gaseous Rh(EtCp)2, name: bis(ethylcyclopentadienyl)rhodium; G0W0@ωB97X-D3(BJ)//ωB97X-D3(BJ) (remark: not checked against measurements); binding energy of occupied level 7 (counted from the highest, with levels of like energy grouped): 8.4 eV; binding energy of occupied level 8 (counted from the highest, with levels of like energy grouped): 8.5 eV; binding energy of occupied level 9 (counted from the highest, with levels of like energy grouped): 9.5 eV; binding energy of occupied level 10 (counted from the highest, with levels of like energy grouped): 9.9 eV; binding energy of occupied level 11 (counted from the highest, with levels of like energy grouped): 10.6 eV; binding energy of occupied level 12 (counted from the highest, with levels of like energy grouped): 12.1 eV
P-doped silica glass (PSG, atomic P/Si = 1/8, Si₃₂P₄O₇₄ supercell), reaction P-O + CH3OH → P-OCH3 + H-O of one molecule with one P-O bond, attack on P in one PO4 unit, breaking a representative 1.56 Å bond to the O that bridges 1 P and 1 Si at 124°; PBE0-D3(BJ) on r²SCAN+rVV10 geometries (remark: not checked against measurements; the glass is a bond-switching model); energy of the molecule beside the bond before it reacts (relative to the free gas and the empty glass): 0.11 eV
amorphous In-Ga oxide (In:Ga = 1:2), O atom (bonded to 3 Ga; 2.71 Å from the defect) at interstitial H (charge +1; as a hydroxyl; nearest metals Ga at 2.4 Å, Ga at 2.5 Å, In at 2.6 Å, Ga at 2.9 Å and In at 3.3 Å); r²SCAN (remark: such values missed their lab check; a learned potential made the glass; includes a lasting rearrangement of the glass); quadrupole coupling C_Q of ¹⁷O: 5.03 MHz; field-gradient asymmetry η: 0.81
amorphous InZnO_x (In/Zn = 1/2), O atom (bonded to 3 In and 1 Zn; 3.52 Å from the defect) at an O vacancy (charge +2; the missing O was bonded to 4 Zn; nearest metals Zn at 2.0 Å, Zn at 2.1 Å, Zn at 2.3 Å, Zn at 2.5 Å and Zn at 3.5 Å); r²SCAN (remark: such values missed their lab check; a learned potential made the glass; includes a lasting rearrangement of the glass); quadrupole coupling C_Q of ¹⁷O: -2.51 MHz; field-gradient asymmetry η: 0.64
Pt substituting for Ru in amorphous Ru₅₀Zr₅₀, sample mean, one value per site; r²SCAN (remark: not checked against measurements; a learned potential made the glass); substitution energy (against bulk Pt and bulk Ru): -1.44 eV
Mg at the Σ7 (0001) twist grain boundary in hcp Ru, one solute atom per 1.33 nm²; RPBE (remark: only its sign in r2SCAN was checked against measurements); Rice-Wang change in the work of separation per solute atom (negative if embrittling) (solute at its most stable site on either fracture surface): -0.92 eV
polar Pca2₁ HfO₂ with cation-site fractions of 9.38% La and 9.38% V, zero external stress, one Hf₂₆La₃V₃O₆₄ SQS supercell, one domain, index 1 for the long axis and 3 for the polar axis, pointing along P relative to fluorite; GGA-PBEsol (remark: not checked against measurements; the polar phase is strongly distorted); piezoelectric constant e33: -2.23 C/m²; piezoelectric constant e31: -4.45 C/m²; piezoelectric constant e32: -2.58 C/m²; piezoelectric constant e15: -0.52 C/m²; piezoelectric constant e24: 0.76 C/m²
pristine (0001) facet of β-phase Si₃N₄, C atom (in C2H5Ga; bonded to 3 H and C) of reacted GaEt3 (split into C2H5Ga (on N) and 2 × C2H5 (on Si)), 0.67 nm⁻² coverage; HSE06 ΔSCF on r²SCAN+rVV10 geometries (remark: not checked against measurements; the surface is metastable, as it has a lower form; other products may be lower); core-level C 1s binding-energy shift (relative to C bonded to 3 H and C in gaseous GaEt3): 1.00 eV
In-Ga-Zn oxide (amorphous, 3:2:1 metal atomic ratio), In atom (bonded to 6 O; 3.94 Å from the defect) at an O vacancy (charge +2; the missing O was bonded to 1 In and 2 Ga; nearest metals In at 2.2 Å, Ga at 2.4 Å, Ga at 3.2 Å, In at 3.7 Å and Ga at 3.8 Å); LAK on r²SCAN geometries (remark: such values missed their lab check, which had only other elements; a learned potential made the glass); quadrupole coupling C_Q of ¹¹⁵In: -147 MHz
isolated slab with 6 metal-atom layers built from bulk ferroelectric Pca21 ZrO₂ in the (111) orientation, polar axis c, with 1 × (OH⁻ added on the positive face and H⁺ added on the negative face), doped with 1 Si for Zr per 46 Å² cell, dopants in the outermost cation layer at the polarization's positive face; LDA on r²SCAN+rVV10 geometries (remark: not checked against measurements; sensitive to the arrangement of H); change on doping in the vacuum-level step (polarization's positive face minus polarization's negative face): 0.30 eV
niobium trialuminide in I4/mmm, iron incorporated on the aluminum sublattice (Fe(Al)), most favorable crystallographically distinct site; r²SCAN; Bader charge of Fe: -0.27 e; magnetic moment of Fe: 3.09 μB; relaxation volume: -0.4 Å³; shortest Fe-Nb distance: 2.74 Å; shortest Fe-Al distance: 2.84 Å
amorphous GaZnO_x (Ga/Zn = 1/1), O atom (neighbours Ga at 1.83 Å (which has 4 O), Ga at 1.87 Å (4 O), Ga at 2.18 Å (6 O); 2.01 Å from the defect) at an O vacancy (charge +2; the missing O was bonded to 2 Ga and 1 Zn; nearest metals Zn at 1.6 Å, Ga at 2.2 Å, Ga at 2.6 Å, Zn at 3.2 Å and Ga at 3.3 Å); r²SCAN with half a core hole (remark: such values missed their lab check; a learned potential made the glass; includes a lasting rearrangement of the glass); shift of the onset of the O K-edge absorption (relative to the same atom without the defect): 0.49 eV; shift of the centroid of the O K-edge absorption (relative to the same atom without the defect): -0.36 eV